Simulation summary

Calculations on Ga₃Al₃N₄P₂ in P3m1, #156 (-4.5% [112̄0] uniaxial strain) with PBEsol yield a volume of 13.2 Å^3/atom.